Computed values

C3H5NO2 [P-1, No. 2] by HSE06+D3(BJ) → calculated bandgap energy 7.05 eV